Computed values

* aqueous-phase ligand exchange equilibrium [Ir(NH3)2(H2O)4]³⁺ + NH3 ⇄ [Ir(NH3)3(H2O)3]³⁺ + H2O: ωB97M-V/SMD//B3LYP-D4 with 12 explicit outer waters plus a DLPNO-CCSD(T) correction found without them (remark: the same calculation in ωB97M-V/SMD missed its lab check; the method's mean absolute error on like measurements is 2.3 log units) log10 of the binding constant at 25 °C 12.7
* gadolinium- and scandium-doped Pca2_1 Hf0.5Zr0.5O2 with the two dopants on 6.25% and 6.25% of the cation sites respectively and 3.12% of the O sites vacant for charge compensation, cell and ions relaxed to zero stress, single Hf14Zr14Gd2Sc2O62 SQS cell: r²SCAN+rVV10 (remark: the polar phase is strongly distorted) effective coordination number of Sc 6.3, mean bond length of Sc 2.149 Å, effective coordination number of O 3.4, mean bond length of O 2.143 Å
* amorphous indium gallium zinc oxide with an atomic ratio of In:Ga:Zn = 1:3:6, Zn atom (bonded to 4 O at 1.92 to 2.01 Å), melt-quench model no. 3, without defects: LAK on r²SCAN geometries (remark: such values missed their lab check; a learned potential made the glass; the sign means little, as η is near 1) quadrupole coupling C_Q of ⁶⁷Zn -13.4 MHz
* cleavage of adsorbed C2H4 into 2 surface-bound CH2 fragments on the Si-terminated (210) facet of TiSi (unit cell with b < c < a): RPBE//rev-vdW-DF2 activation barrier from the adsorbed reactant 1.23 eV, energy of the transition state relative to the gas-phase reactant 1.23 eV
* the reaction Ni(cyclo[C(CHCH3)CHCHCHCH])(EtCp)* → Ni(EtCp)* + cyclo[C(CHCH3)CHCHCHCH]* on Al/Ni-terminated NiAl(110): rev-vdW-DF2 (remark: this method puts whole depositions too far uphill) reaction energy (each species adsorbed separately) -1.13 eV
* gaseous Ir(PMe3)⁺, triplet, cation of: (trimethylphosphine)iridium: PBE0-D3(BJ)//ωB97X-D3(BJ) (remark: the singlet is spin-contaminated, so the true gap is probably about twice this) electronic energy of the singlet relative to the triplet 0.24 eV
* oxidation of the Si-Si bond in the SiGe cluster model Si(GeH3)2(OH)-SiH3 by aqueous H2O2, 3 extra explicit H2O, [etchant] = 1 M, multistep oxidation pathway: ωB97M-V/C-PCM//B3LYP-D4 (remark: this method missed its lab check) Gibbs energy of the reactant complex relative to the separated reactants (25 °C) 31.3 kJ/mol, Gibbs energy of the intermediate relative to the separated reactants (adduct, 25 °C) 83.1 kJ/mol, Gibbs energy of the second transition state relative to the separated reactants (Si-O forms, Si-Si breaks, O-O breaks and H transfer, 25 °C) 113.7 kJ/mol, Gibbs energy of the product complex relative to the separated reactants (25 °C) -503.3 kJ/mol
* cubic Au (gold) in Fm-3m, cubic, freestanding NW (wire axis ∥ [111], D = 0.47 nm), 7 atoms per unit cell: PBEsol on rescaled r²SCAN geometries (remark: this method missed its lab check on elements' work functions) work function 5.43 eV